Computed values

1. 4H-SiC (P63mc), Mg on C's site, on the 2a site with 4 Si neighbours at a mean 1.89 Å: r²SCAN nearest-neighbor Mg-C distance (charge state 0) 2.09 angstrom, magnitude of the Mg displacement from its lattice site for defect charge 0 1.36 angstrom